Simulation summary

Task: estimate the DD-r2SCANH with spin-orbit coupling result for Mg2O3Zn (Immm).
Answer: DD-r2SCANH minimum direct gap minus fundamental gap 0.59 eV

Task: estimate the DD-r2SCANH result for ClCrHoO4 (C2/m) (remark: 4f levels left out).
Answer: DD-r2SCANH minimum direct gap minus fundamental gap 0.36 eV

Task: estimate the DD-r2SCANH result for K3O8P2Sc (P-3m1).
Answer: DD-r2SCANH minimum direct gap minus fundamental gap 0.10 eV

Q: What does DD-r2SCANH with spin-orbit coupling give for CaGa3LaO7 (Cmm2)?
A: The DD-r2SCANH minimum direct gap minus fundamental gap is 0.00 eV.

Task: estimate the DD-r2SCANH with spin-orbit coupling result for As2BaGeO8 (C2/m).
Answer: DD-r2SCANH minimum direct gap minus fundamental gap 0.08 eV

Q: What does DD-r2SCANH with spin-orbit coupling give for ordered Mg0.5Zn0.5O (P3m1)?
A: The DD-r2SCANH minimum direct gap minus fundamental gap is 0.00 eV.

Q: What does DD-r2SCANH with spin-orbit coupling give for Al4As4CdS (R3m)?
A: The DD-r2SCANH minimum direct gap minus fundamental gap is 0.14 eV.

Task: estimate the DD-r2SCANH result for Al2O7Si2 (C2/c).
Answer: DD-r2SCANH minimum direct gap minus fundamental gap 0.00 eV

Q: What does DD-r2SCANH with spin-orbit coupling give for CsLaCdTe3 (Cmcm)?
A: The DD-r2SCANH minimum direct gap minus fundamental gap is 0.05 eV.

Task: estimate the DD-r2SCANH result for DyAsO4 (I41/amd) (remark: 4f levels left out).
Answer: DD-r2SCANH minimum direct gap minus fundamental gap 0.00 eV

Q: What does DD-r2SCANH with spin-orbit coupling give for O5SiSr3 (I4/mcm)?
A: The DD-r2SCANH minimum direct gap minus fundamental gap is 0.02 eV.

Q: What does DD-r2SCANH with spin-orbit coupling give for O7Si2Tl6 (P-3)?
A: The DD-r2SCANH minimum direct gap minus fundamental gap is 0.02 eV.

Q: What does DD-r2SCANH with spin-orbit coupling give for Al2BiSb (I-42d)?
A: The DD-r2SCANH minimum direct gap minus fundamental gap is 0.00 eV.

Q: What does DD-r2SCANH with spin-orbit coupling give for HfMgO3 (R-3)?
A: The DD-r2SCANH minimum direct gap minus fundamental gap is 0.04 eV.

Q: What does DD-r2SCANH with spin-orbit coupling give for N2SrZr (R-3m)?
A: The DD-r2SCANH minimum direct gap minus fundamental gap is 0.53 eV.

Q: What does DD-r2SCANH with spin-orbit coupling give for BiKMg (P4/nmm)?
A: The DD-r2SCANH minimum direct gap minus fundamental gap is 0.00 eV.

Q: What does DD-r2SCANH with spin-orbit coupling give for ordered PbBr0.5Cl1.5 (C2/m)?
A: The DD-r2SCANH minimum direct gap minus fundamental gap is 0.11 eV.

Q: What does DD-r2SCANH with spin-orbit coupling give for MgO4Te (P2/c)?
A: The DD-r2SCANH minimum direct gap minus fundamental gap is 0.11 eV.

Task: estimate the DD-r2SCANH with spin-orbit coupling result for AgO24P6Ti4Tl (R-3).
Answer: DD-r2SCANH minimum direct gap minus fundamental gap 0.02 eV

Q: What does DD-r2SCANH with spin-orbit coupling give for CuCd2GaSe4 (Pmn21)?
A: The DD-r2SCANH minimum direct gap minus fundamental gap is 0.00 eV.

Task: estimate the DD-r2SCANH with spin-orbit coupling result for 4H-GaSe.
Answer: DD-r2SCANH minimum direct gap minus fundamental gap 0.00 eV

Task: estimate the DD-r2SCANH with spin-orbit coupling result for GeO (P212121).
Answer: DD-r2SCANH minimum direct gap minus fundamental gap 0.04 eV

Q: What does DD-r2SCANH with spin-orbit coupling give for In5P3S3 (Pmm2)?
A: The DD-r2SCANH minimum direct gap minus fundamental gap is 0.00 eV.

Q: What does DD-r2SCANH with spin-orbit coupling give for BaGeS4Zn (I222)?
A: The DD-r2SCANH minimum direct gap minus fundamental gap is 0.35 eV.

Task: estimate the DD-r2SCANH result for cristobalite-type BPO4 (I-4).
Answer: DD-r2SCANH minimum direct gap minus fundamental gap 0.25 eV

Q: What does DD-r2SCANH with spin-orbit coupling give for ordered Mg0.5Cd0.5GeAs2 (I-4)?
A: The DD-r2SCANH minimum direct gap minus fundamental gap is 0.00 eV.

Task: estimate the DD-r2SCANH with spin-orbit coupling result for Ca3Sn2O7 (Cmc21).
Answer: DD-r2SCANH minimum direct gap minus fundamental gap 0.03 eV

Task: estimate the DD-r2SCANH with spin-orbit coupling result for ilmenite MgO3Sn.
Answer: DD-r2SCANH minimum direct gap minus fundamental gap 0.21 eV

Task: estimate the DD-r2SCANH with spin-orbit coupling result for Sb2Si3O9 (P63/m).
Answer: DD-r2SCANH minimum direct gap minus fundamental gap 0.26 eV

Q: What does DD-r2SCANH with spin-orbit coupling give for BaGe3O4 (P-62c)?
A: The DD-r2SCANH minimum direct gap minus fundamental gap is 0.00 eV.

Q: What does DD-r2SCANH with spin-orbit coupling give for CuGaMg2S4 (I-42m)?
A: The DD-r2SCANH minimum direct gap minus fundamental gap is 0.00 eV.

Task: estimate the DD-r2SCANH with spin-orbit coupling result for Li2Se3Sn (Cc).
Answer: DD-r2SCANH minimum direct gap minus fundamental gap 0.00 eV